Calculated properties

Compound & Case & Method & Remark & Change in vacuum level on adsorption (after minus before) [eV] \\
\hline
dried amorphous SiO2, with strained, exposed Si and 1.4 free OH per nm² & intact adsorbed trimethyl(pyrrolidino)silane, coverage 0.69 per nm² & r2SCAN on r2SCAN+rVV10 geometries & one small patch, and a learned potential made the glass; the surface is metastable, as it has a lower form & -1.20 \\